Computed values

ωB97M-V without VV10//ωB97X-D3(BJ) gives gaseous i-C3F7I (name: heptafluoro-2-iodopropane) a permanent dipole moment of 1.27 D.
ωB97M-V without VV10//ωB97X-D3(BJ) gives gaseous Ga(NHMe)3 (name: tris(methylamido)gallium) a permanent dipole moment of 0.53 D.
scalar-relativistic r2SCAN predicts that an isolated neutral Li–Ba atom pair (positive sign corresponds to δ+ on Ba, lowest electronic state obtained) has a dipole moment at a separation of 2.4 Å of 3.47 D, a dipole moment at a separation of 2.6 Å of 1.09 D, a dipole moment at a separation of 2.8 Å of 0.99 D and a dipole moment at a separation of 3 Å of 0.92 D.
ωB97X-D3(BJ) predicts that gaseous Co(HCOO)(acac) (acac: acetylacetonate) has a total dipole moment of 3.56 D.
rev-vdW-DF2 gives gaseous Sn(tBu)Cl3 (from the crystal with space group P21/m, 2 formula units per primitive cell) a permanent dipole moment of 4.70 D, a minimum harmonic wave number of 23 cm-1, a mean Sn–Cl bond distance of 2.351 Å and a mean Sn–C bond distance of 2.206 Å.
PBE0-D3(BJ) predicts that gaseous SiClI3 has a total dipole moment of 0.42 D, a HOMO energy of -7.75 eV, a computed HOMO-LUMO gap of 5.38 eV, a vibrational zero-point energy of 12.8 kJ mol⁻¹ and a S_m° (T = 298 K) of 398 J/(mol K).
ωB97X-D3(BJ) gives gaseous Sc(SiBrCl2)Br2 a total dipole moment of 1.51 D.
ωB97M-V without VV10//ωB97X-D3(BJ) gives gaseous Sn(CH2SiMe3)Cl3 (name: trichloro(trimethylsilylmethyl)tin) a permanent dipole moment of 4.05 D.
PBE0-D3(BJ) gives gaseous GeF4(OH2) a dipole moment μ of 4.44 D, a HOMO level of -11.06 eV, a computed HOMO–LUMO gap of 9.49 eV, a zero-point correction of 92.1 kJ mol⁻¹, a standard-state entropy at 298 K of 375 J/(mol K) and a harmonic wavenumber of the most intense infrared absorption of 509 cm-1.
scalar-relativistic r2SCAN predicts that an isolated neutral Cu–Ir atom pair (positive sign corresponds to δ+ on Ir, lowest electronic state obtained) has a dipole moment at a separation of 0.35 Å of -0.03 D, a dipole moment at a separation of 0.4 Å of 1.41 D, a dipole moment at a separation of 0.45 Å of 2.45 D, a dipole moment at a separation of 0.5 Å of 3.34 D, a dipole moment at a separation of 0.6 Å of 3.23 D and a dipole moment at a separation of 0.7 Å of 3.15 D.
scalar-relativistic r2SCAN predicts that an isolated neutral Ni–Au atom pair (positive sign corresponds to δ+ on Au, lowest electronic state obtained) has a dipole moment at a separation of 0.8 Å of 2.43 D, a dipole moment at a separation of 0.9 Å of 2.69 D, a dipole moment at a separation of 1 Å of 2.77 D, a dipole moment at a separation of 1.1 Å of 2.34 D, a dipole moment at a separation of 1.2 Å of 1.57 D and a dipole moment at a separation of 1.3 Å of 0.72 D.
scalar-relativistic r2SCAN gives an isolated neutral Ti–Ir atom pair (positive sign corresponds to δ+ on Ir, lowest electronic state obtained) a dipole moment at a separation of 0.7 Å of -3.18 D, a dipole moment at a separation of 0.8 Å of -2.70 D, a dipole moment at a separation of 0.9 Å of -2.94 D, a dipole moment at a separation of 1 Å of -3.41 D, a dipole moment at a separation of 1.1 Å of -3.77 D and a dipole moment at a separation of 1.2 Å of -3.88 D.
scalar-relativistic r2SCAN predicts that an isolated neutral O–Kr atom pair (positive sign corresponds to δ+ on Kr, lowest electronic state obtained) has a dipole moment at a separation of 0.15 Å of 0.11 D, a dipole moment at a separation of 0.2 Å of -0.10 D, a dipole moment at a separation of 0.25 Å of -0.58 D, a dipole moment at a separation of 0.3 Å of -2.47 D, a dipole moment at a separation of 0.35 Å of -1.39 D and a dipole moment at a separation of 0.4 Å of -0.33 D.
PBE0-D3(BJ) gives gaseous Zn(iPrCp)2 a dipole moment μ of 1.41 D, a HOMO level of -5.69 eV, a computed HOMO–LUMO gap of 5.24 eV, a zero-point correction of 880.7 kJ mol⁻¹, a standard-state entropy at 298 K of 574 J/(mol K) and a harmonic wavenumber of the most intense infrared absorption of 792 cm-1.
PBE0-D3(BJ) gives gaseous HfCl4(SMe2) a dipole moment μ of 5.47 D, a HOMO level of -8.01 eV, a computed HOMO–LUMO gap of 6.20 eV, a zero-point correction of 216.7 kJ mol⁻¹, a standard-state entropy at 298 K of 499 J/(mol K) and a harmonic wavenumber of the most intense infrared absorption of 369 cm-1.
ωB97X-D3(BJ) predicts that gaseous Ta(SiCl3)Br4 has a total dipole moment of 0.70 D.
ωB97M-V without VV10//ωB97X-D3(BJ) predicts that gaseous CrCl4 (name: chromium tetrachloride) has a permanent dipole moment of 0.00 D.
rev-vdW-DF2 predicts that gaseous Ti(mmp)2(OtBu)2 (from the crystal with space group P212121, 4 formula units per primitive cell, hypothetical packing copied from the Hf analogue, an ordered model of a disordered crystal) has a permanent dipole moment of 2.46 D and a mean Ti–O bond distance of 2.031 Å.
PBE0-D3(BJ) gives gaseous MoHCl3(thf)2 (thf: tetrahydrofuran) a dipole moment μ of 6.79 D, a HOMO level of -6.04 eV, a computed HOMO–LUMO gap of 3.47 eV, a zero-point correction of 658.2 kJ mol⁻¹, a standard-state entropy at 298 K of 585 J/(mol K) and a harmonic wavenumber of the most intense infrared absorption of 900 cm-1.
PBE0-D3(BJ) predicts that gaseous MnBr2 has a dipole moment μ of 0.00 D, a HOMO level of -8.10 eV, a computed HOMO–LUMO gap of 5.17 eV, a zero-point correction of 4.3 kJ mol⁻¹, a standard-state entropy at 298 K of 312 J/(mol K) and a harmonic wavenumber of the most intense infrared absorption of 393 cm-1.
rev-vdW-DF2 gives gaseous Cu3(C5H7N2)3 (C5H7N2 has SMILES Cc1cc(C)[n-]n1) (from the crystal with space group P-1, 2 formula units per primitive cell) a permanent dipole moment of 0.01 D and a mean Cu–N bond distance of 1.842 Å.
ωB97M-V without VV10//ωB97X-D3(BJ) predicts that gaseous PCl2(SH) (name: dichloro(sulfanyl)phosphine) has a permanent dipole moment of 1.57 D.
ωB97M-V without VV10//ωB97X-D3(BJ) gives gaseous S(OH)(OiPr) (name: hydroxo(isopropoxo)sulfur) a permanent dipole moment of 1.14 D.
scalar-relativistic r2SCAN predicts that an isolated pair of neutral S and Co atoms (lowest electronic state found, positive if the Co end is positive) has a dipole moment at a separation of 1.1 Å of 0.86 D, a dipole moment at a separation of 1.2 Å of 1.28 D, a dipole moment at a separation of 1.3 Å of 1.66 D, a dipole moment at a separation of 1.4 Å of 2.03 D, a dipole moment at a separation of 1.5 Å of 2.38 D and a dipole moment at a separation of 1.6 Å of 2.77 D.